Simulation summary

| Compound | Space group | Theory | Result |
|---|---|---|---|
| La$_3$GaC | Pnma | PBEsol | K$_0$ 59 GPa |
| molybdenum tetraboride(10-11) surface | R-3m | LDA | workfunction 5.78 eV |